When As substituting for Si at the coincidence interface of Si-terminated CoSi2(111) with β-Si3N4(0001) (one solute atom per 0.49 nm², matched at 4:1 surface cells, rotated by 0°, Si3N4 strained by -1.2% and -1.2%) is calculated with DFT-r2SCAN (remark: not checked against measurements; an idealized interface, with no sites tried inside the Si3N4; the fracture surfaces are metastable), the free-surface segregation energy (substitutional, bulk CoSi₂ reference, solute on the CoSi₂ fracture face, negative = binding) is -1.50 eV. When As substituting for Si at the coincidence interface of Si-terminated CoSi2(111) with Ta-terminated WC-type TaN(0001) (one solute atom per 0.86 nm², matched at 7:12 surface cells, rotated by 10.9°, TaN strained by -2.2% and -2.2%) is calculated with DFT-r2SCAN (remark: not checked against measurements; an idealized interface, with no sites tried inside the TaN; the conductor would break within itself first), the energy of segregation to the TaN free surface created by fracture, from a substitutional site in bulk CoSi₂ (negative if exothermic) is -1.71 eV. When Cu substituting for Co at the coincidence interface of Si-terminated CoSi2(111) with Ti(0001) (one solute atom per 0.86 nm², matched at 7:12 surface cells, rotated by 10.9°, Ti strained by -2.2% and -2.2%) is calculated with DFT-r2SCAN (remark: not checked against measurements; an idealized interface, with no sites tried inside the Ti; the partner has distorted; the fracture surfaces are metastable; the host has moments that may be an artifact; the interface was relaxed in a higher electronic state; the conductor would break within itself first), the free-surface segregation energy from a substitutional site in bulk CoSi2 (negative if bound) (solute on the Ti fracture surface) is 0.71 eV.